Computed values

Formula & Space group & Case & Method & Nearest-neighbor distance averaged over all atoms [Å] & Extent of the slab's atomic coordinates along the surface normal [Å] & Shortest interatomic contact [Å] \\
\hline
tetragonal FeCoNi(100) slab & I4mm & 3.7 Å thick & DFT-PBEsol & 2.320 & 2.356 & 2.198 \\
cubic RuTi(110) slab & Pm-3m & 10.7 Å thick & DFT (LDA) & 2.562 & 8.572 & 2.484 \\
ZrRuP & Pnma & (010) surface, 7.7 Å film & DFT-PBEsol & 2.462 & 5.845 & 2.288 \\
tetragonal NbP(110) slab & I41md & 7.0 Å thick & DFT-PBEsol & 2.449 & 5.966 & 2.377 \\
CsCl-type PdAl(110) slab & - & 4.4 Å thick & DFT-PBE & 2.604 & 2.139 & 2.604 \\
rhombohedral CoAg(11-20) slab & R-3m & 5.3 Å thick & DFT-PBEsol & 2.429 & 4.227 & 2.262 \\
FeB-type HfSi(010) slab & - & 7.5 Å thick & DFT-PBEsol & 2.528 & 5.794 & 2.398 \\
Ag(001) slab & - & 14.2 Å thick & DFT-PBEsol & 2.852 & 12.14 & 2.843 \\